When the gas-phase reaction Al(CH3CH(CH2)CH3)2(MeCp) → Al(CH3CH(CH2)CH3)(MeCp)(CH3) + CH3CHCH2 is calculated with ωB97M-V//PBE0-D3(BJ) (remark: not checked against measurements), the reaction enthalpy at 298 K is 82.3 kJ/mol.